{"compound": "Be2PN3", "space_group": "Cmc21", "method": "GW (G0W0 from r²SCAN)", "computed band gap [eV]": 7.19}
{"compound": "Mg4 P3 Rb1", "space_group": "P4/mmm", "method": "derived from AMSET without the carriers' screening of phonons (r²SCAN's bands fitted to HSE06's, with spin-orbit coupling), and from the phonons' Boltzmann equation (r²SCAN+rVV10)", "figure of merit zT at 900 K and optimal electron doping, with κl scaled from its 300 K value": 0.4}
{"compound": "Sc4V2O9", "space_group": "P-3c1", "method": "r²SCAN+U", "maximum magnetic moment on an individual atom [μ_B]": 1.52, "Js [T]": 0.00, "energy by which FM order is favored over the best competing order [meV per magnetic atom]": -7}
{"compound": "Cu1 Gd3 O6", "space_group": "P-1", "method": "DFT (r2SCAN)", "density ρ [g/cm3]": 7.85, "decomposition energy (negative if stable) [meV/atom]": 13, "energy of cohesion [eV/atom]": 6.27}
{"compound": "SrY2Si3O10", "space_group": "P-1", "method": "hybrid DFT (HSE06)", "computed Eg (direct) [eV]": 6.95, "computed SOC-corrected band gap [eV]": 6.82}
{"compound": "Hf1 Se4 Te1", "space_group": "P2/m", "method": "Boltzmann equation in r²SCAN+rVV10", "wave-like tunneling fraction of the lattice thermal conductivity at 300 K from the Boltzmann transport equation with r2SCAN [%]": 3.41, "lattice thermal conductivity anisotropy ratio κ_max/κ_min at 300 K (BTE, r2SCAN)": 4.39, "lowest directional κL at 300 K (r2SCAN, phonon BTE) [W m⁻¹ K⁻¹]": 1.36, "mean phonon Γ/ω at 300 K (r2SCAN BTE) [%]": 3.77, "isotropically averaged lattice contribution to the thermal conductivity at 300 K (vdW-corrected r2SCAN) [W m⁻¹ K⁻¹]": 4.39}
{"compound": "P4 Si1 Sr4", "space_group": "P-43n", "method": "r²SCAN+rVV10", "net magnetic moment μ [μB/atom]": 0.00}
{"compound": "Mg2HgSe3", "space_group": "Cc", "method": "r²SCANh", "static dielectric constant ε0": 9.8}
{"compound": "Al1 Cu2 Ga1 Se4", "space_group": "I-4", "method": "hybrid DFT (HSE06)", "net magnetic moment μ [μB/atom]": 0.00}
{"compound": "Y2(CN2)3 (yttrium carbodiimide)", "space_group": "R-3c", "method": "DFT (r2SCAN)", "ε∞ (r2SCAN)": 3.50}
{"compound": "Ba3In2O6", "space_group": "I4/mmm", "method": "r²SCAN+rVV10", "density ρ [g/cm3]": 6.49, "decomposition energy (negative if stable) [meV/atom]": -20, "energy of cohesion [eV/atom]": 5.12}
{"compound": "ilmenite-type zinc metagermanate", "space_group": "R-3", "method": "hybrid DFT (HSE06)", "computed Eg (direct) [eV]": 4.64, "density ρ [g/cm3]": 6.25, "decomposition energy (negative if stable) [meV/atom]": 37}